CsH₄RbSr [#63] (using the CsRbCaH₄ cell parameters) was studied in PET-OMat-S (machine-learned potential), where its VRH shear modulus G equals 14.06 GPa, its VRH-averaged elastic modulus E equals 35.29 GPa, its Hill-averaged Poisson ratio equals 0.255, its polycrystalline longitudinal sound velocity equals 3.629 km s⁻¹, its transverse acoustic velocity vT in polycrystalline form equals 2.083 km s⁻¹ and its θD from the mean sound velocity equals 243.3 K.
MnCoGe [P-62m] was studied in PET-OMat-S (machine-learned potential), where its VRH shear modulus G equals 60.87 GPa, its VRH-averaged elastic modulus E equals 160.1 GPa, its elastic stiffness constant C11 equals 216.3 GPa, its elastic stiffness constant C12 equals 93.35 GPa, its elastic stiffness constant C13 equals 117.8 GPa and its elastic stiffness constant C33 equals 209.5 GPa.
Br₃CdNa [#148] was studied in DFT-r2SCAN, where its VRH shear modulus G equals 9.14 GPa, its VRH-averaged elastic modulus E equals 24.49 GPa, its elastic stiffness constant C11 equals 39.95 GPa, its elastic stiffness constant C12 equals 21.43 GPa and its elastic stiffness constant C13 equals 18.16 GPa.
SrRu2S6 [P-31m] was studied in PET-OMAD-S (machine-learned potential), where its VRH shear modulus G equals 55.18 GPa, its VRH-averaged elastic modulus E equals 138.3 GPa, its elastic stiffness constant C11 equals 227.2 GPa, its elastic stiffness constant C12 equals 162.5 GPa, its elastic stiffness constant C13 equals -5.06 GPa and its elastic stiffness constant C33 equals 159.4 GPa.
Ag₄Sc₅Zn [#123] was studied in MACE-MPA-0 (machine-learned potential), where its VRH shear modulus G equals 34.13 GPa, its VRH-averaged elastic modulus E equals 88.05 GPa, its elastic stiffness constant C11 equals 94.95 GPa, its elastic stiffness constant C12 equals 55.33 GPa, its elastic stiffness constant C13 equals 56.91 GPa and its elastic stiffness constant C33 equals 100.8 GPa.
MgTlAlTe4 [I-4] was studied in PET-OMAD-S (machine-learned potential), where its VRH shear modulus G equals 13.44 GPa, its VRH-averaged elastic modulus E equals 34.41 GPa, its elastic stiffness constant C11 equals 37.08 GPa, its elastic stiffness constant C12 equals 22.95 GPa, its elastic stiffness constant C13 equals 19.43 GPa and its elastic stiffness constant C33 equals 36.96 GPa.
Ga3B3As4Sb2 [P3m1] was studied in MACE-MPA-0 (machine-learned potential), where its VRH shear modulus G equals 30.24 GPa, its VRH-averaged elastic modulus E equals 79.52 GPa, its elastic stiffness constant C11 equals 102.0 GPa, its elastic stiffness constant C12 equals 41.79 GPa, its elastic stiffness constant C13 equals 55.95 GPa and its elastic stiffness constant C33 equals 152.1 GPa.
Within MACE-MPA-0 (machine-learned potential), CNO₂Ta₄ [#123] (remark: doubtful: it relaxed to a cell whose proportions differ from the given one's by over 8%) is found to have a VRH shear modulus G of 92.96 GPa, a VRH-averaged elastic modulus E of 256.1 GPa, an elastic stiffness constant C11 of 489.5 GPa, an elastic stiffness constant C12 of 333.9 GPa, an elastic stiffness constant C13 of 236.2 GPa and an elastic stiffness constant C33 of 537.5 GPa.
Within DFT-r2SCAN, CoSiTa [#166] is found to have a VRH shear modulus G of 100.1 GPa, a VRH-averaged elastic modulus E of 256.7 GPa, an elastic stiffness constant C11 of 320.6 GPa, an elastic stiffness constant C12 of 125.3 GPa and an elastic stiffness constant C13 of 132.4 GPa.
MgNa₂S₃SeZr [#6] was studied in PET-MAD-S 1.6 (machine-learned potential), where its VRH shear modulus G equals 33.47 GPa, its VRH-averaged elastic modulus E equals 82.18 GPa, its Hill-averaged Poisson ratio equals 0.228, its polycrystalline longitudinal sound velocity equals 5.324 km s⁻¹, its transverse acoustic velocity vT in polycrystalline form equals 3.161 km s⁻¹ and its θD from the mean sound velocity equals 378.6 K.
LaO₆Pb₂Ta [#148] was studied in SevenNet-l3i5 (machine-learned potential), where its VRH shear modulus G equals 32.68 GPa, its VRH-averaged elastic modulus E equals 87.36 GPa, its elastic stiffness constant C11 equals 136.0 GPa, its elastic stiffness constant C12 equals 83.08 GPa, its elastic stiffness constant C13 equals 57.00 GPa and its elastic stiffness constant C33 equals 138.1 GPa.
Within PET-OMAD-S (machine-learned potential), BaAgGa2 [Cmcm] is found to have a VRH shear modulus G of 13.60 GPa, a VRH-averaged elastic modulus E of 36.88 GPa, a Hill-averaged Poisson ratio of 0.356, a polycrystalline longitudinal sound velocity of 3.027 km s⁻¹, a transverse acoustic velocity vT in polycrystalline form of 1.432 km s⁻¹ and a θD from the mean sound velocity of 166.1 K.